Calculated properties

When In₃Pd₁₂Sn (space group P4/mmm, No. 123) is calculated with DFT-r2SCAN, the density is 11.29 g/cm³, the mean distance to the nearest neighbour is 2.822 Å, the lattice constant a is 4.003 Å, the lattice constant c is 15.98 Å and the mean distance from the Pd site to its 12 nearest neighbours is 2.829 Å.

We ran DFT-r2SCAN on AlNi₆Se₂ (space group I4mm, No. 107) and found that its density is 7.608 g/cm³, its mean distance to the nearest neighbour is 2.373 Å, its lattice constant a is 3.567 Å and its lattice constant c is 18.43 Å.

When IrPd₄Zn₅ (space group P4/mmm, No. 123) is calculated with DFT-r2SCAN, the density is 11.30 g/cm³, the mean distance to the nearest neighbour is 2.609 Å, the lattice constant a is 3.060 Å, the lattice constant c is 14.83 Å and the mean distance from the Ir site to its 8 nearest neighbours is 2.597 Å.

We ran DFT-r2SCAN on CrMn₂Rh₁₂Ti (space group I4/mmm, No. 139) and found that its density is 10.86 g/cm³, its mean distance to the nearest neighbour is 2.680 Å, its lattice constant a is 7.620 Å, its lattice constant c is 7.606 Å and its mean distance from the Ti site to its 12 nearest neighbours is 2.694 Å.

We ran DFT-r2SCAN on AgSbTe (space group Pnma, No. 62) and found that its density is 5.945 g/cm³, its mean distance to the nearest neighbour is 2.764 Å, its lattice constant a is 13.38 Å, its lattice constant b is 4.590 Å, its lattice constant c is 6.498 Å and its mean distance from the Te site to its 4 nearest neighbours is 2.777 Å.

We ran DFT-r2SCAN on AgLa₃N₃ (space group P4/mmm, No. 123) and found that its density is 7.226 g/cm³, its mean distance to the nearest neighbour is 2.353 Å, its lattice constant a is 3.763 Å, its lattice constant c is 9.194 Å and its mean distance from the Ag site to its 2 nearest neighbours is 2.118 Å.

When ZrW2AlC4 (space group C2/m) is calculated with DFT-r2SCAN, the density is 10.31 g/cm³, the mean distance to the nearest neighbour is 2.164 Å, the lattice constant a is 10.61 Å, the lattice constant b is 3.087 Å, the lattice constant c is 5.319 Å and the β of the conventional cell is 99.28 °.

We ran DFT-PBEsol on TiMnCoGa (space group F-43m) (-1.6% biaxial strain in the (001) plane) and found that its density is 8.081 g/cm³, its mean distance to the nearest neighbour is 2.491 Å, its shortest distance from Mn to its first shell of neighbours is 2.491 Å, its longest distance from Mn to its first shell of neighbours is 2.491 Å and its strain normal to the (001) plane is 1.764 %.

When Mo₃S₆SnTe₂ (space group P3m1, No. 156) is calculated with r²SCAN+D3(BJ), the density is 5.726 g/cm³, the mean distance to the nearest neighbour is 2.506 Å, the lattice constant a is 3.364 Å, the lattice constant c is 25.28 Å and the mean distance from the Sn site to its 6 nearest neighbours is 2.536 Å.

We ran DFT-r2SCAN on La₂LuNi₉ (space group R3̄m, No. 166) and found that its density is 9.340 g/cm³, its mean distance to the nearest neighbour is 2.535 Å, its lattice constant a is 4.915 Å, its lattice constant c is 25.01 Å and its mean distance from the Lu site to its 20 nearest neighbours is 3.077 Å.

We ran DFT-PBEsol on TaAsSe (space group P4/nmm) and found that its density is 10.27 g/cm³, its mean distance to the nearest neighbour is 2.706 Å, its lattice constant a is 3.810 Å, its lattice constant c is 7.457 Å and its mean distance from the Ta site to its 9 nearest neighbours is 2.762 Å.

When Co5CuP (space group P4/mmm) is calculated with DFT-r2SCAN, the density is 8.144 g/cm³, the mean distance to the nearest neighbour is 2.307 Å, the lattice constant a is 3.658 Å, the lattice constant c is 5.929 Å and the mean distance from the Co site to its first shell of neighbours is 2.405 Å.

We ran HSE06+D3 on C26H16Se2 (space group P21/c) and found that its density is 1.720 g/cm³, its mean distance to the nearest neighbour is 1.190 Å, its lattice constant a is 7.287 Å, its lattice constant b is 9.488 Å, its lattice constant c is 13.62 Å and its β of the conventional cell is 94.38 °.

When Fe₃Pt₄Si (space group I4/mmm, No. 139) is calculated with DFT-PBEsol, the density is 15.05 g/cm³, the mean distance to the nearest neighbour is 2.639 Å, the lattice constant a is 3.831 Å, the lattice constant c is 14.67 Å and the mean distance from the Pt site to its 14 nearest neighbours is 2.813 Å.

We ran DFT-r2SCAN on AgAl₄Ni₃ (space group P4̄m2, No. 115) and found that its density is 6.157 g/cm³, its mean distance to the nearest neighbour is 2.514 Å, its lattice constant a is 3.692 Å, its lattice constant c is 7.752 Å and its mean distance from the Al site to its 12 nearest neighbours is 2.659 Å.

We ran DFT-PBEsol on Co₄MnS₈V (space group R3m, No. 160) (remark: doubtful) and found that its density is 4.978 g/cm³, its mean distance to the nearest neighbour is 2.136 Å, its lattice constant a is 6.673 Å, its lattice constant c is 15.52 Å and its mean distance from the Mn site to its 4 nearest neighbours is 2.067 Å.